Simulation summary

[DFT (r2SCAN)] orthorhombic Ca2Ru2O7 (Ima2, no. 46), (101) face, top layer a half-occupied layer of O, then O and 2 O: workfunction = 5.22 eV
[r2SCAN+rVV10] In3GaSb4 (I-42m), (101) surface, ending in In over Sb: workfunction = 4.69 eV
[DFT (r2SCAN)] rhombohedral Sc4Pd2AuZn (R-3m, no. 166), (0001) face, top layer Au, then Sc: workfunction = 3.79 eV
[DFT (r2SCAN)] orthorhombic IrIn2 (Fddd, no. 70), (001) face, top layer In, then Ir: workfunction = 4.34 eV